{"compound": "orthorhombic tantalum vanadium selenide TaVSe5", "space_group": "Pmn21, orthorhombic", "method": "r2SCAN+rVV10", "remark": "doubtful: it includes the strain energy of another functional's geometry", "formation energy [eV/atom]": -0.47}
{"compound": "(100) tetragonal intermetallic VAu3 surface", "space_group": "P4/nmm, tetragonal", "system": "9.3 Å film", "method": "DFT (LDA)", "average DOS within approximately ±0.2 eV of the Fermi level [states/eV per atom]": 0.478}
{"compound": "trigonal intermetallic HfV8W3", "space_group": "P3m1, trigonal", "method": "r2SCAN+rVV10", "average DOS within approximately ±0.4 eV of the Fermi level [states/eV per atom]": 0.636}
{"compound": "La2CuPd5Ni4", "space_group": "Cmmm", "method": "DFT (r2SCAN)", "volumetric mass density [g/cm³]": 9.351, "⟨dNN⟩ [angstrom]": 2.600, "lattice parameter a [angstrom]": 5.374, "b lattice parameter [angstrom]": 8.962, "unit-cell edge length c [angstrom]": 8.172, "mean separation ⟨d⟩ between palladium and its 8 closest neighbors [angstrom]": 2.605}